Ti-Pd-Sn compound Ti3Pd4Sn (Pmma) by r2SCAN -> density of electronic states at εF 0.82 per eV per atom
Tl4CaCdO8 (R3m) by r2SCAN -> density of electronic states at εF 0.051 per eV per atom